According to DFT-PBEsol, a 2D form of TiCl2 has an electron affinity of 3.2 eV.
At the rev-vdW-DF2 level, substitutional calcium on the barium site (site 2 of 2) in Ba3Sc2BiO9 [P-3m1] (substituted fraction x = 1/6) shows an electronic density of states near the Fermi level (within about 0.4 eV) of 0.590 states/eV per atom.
At the DFT (LDA) level, the (11-20) surface of Al4PAsSb2 [P3m1] (6.2 Å film) shows an electron affinity of 4.7 eV.
According to r²SCAN+SOC, the (110) surface of MgCdSSe [P4/mmm] (8.2 Å film) has an electron affinity of 4.7 eV.
At the DFT (r2SCAN) level, the SrSeO3 (001) surface [P2_1/m] (18.7 Å thick) shows an electron affinity of 1.7 eV.
At the DFT (r2SCAN) level, the PdTe (11-20) surface [R3m] (5.5 Å thick) shows a WF of 5.0 eV.
At the hybrid DFT (HSE06) level, the Pd2AsSe (001) surface [P2_1/c] (8.5 Å thick) shows a calculated band-gap energy of 0.0 eV.
At the MACE-MPA-0 (machine-learned potential) level, the (100) surface of HgZnSeTe [Pmn21] (8.5 Å film) shows a surface formation energy of 0.1 J/m^2.